Computed values

Y2CoC [Immm, no. 71] was studied in r2SCAN+rVV10, where its interband imaginary permittivity ε″ at 3 eV equals 7.9 and its interband imaginary permittivity ε″ at 5 eV equals 4.4.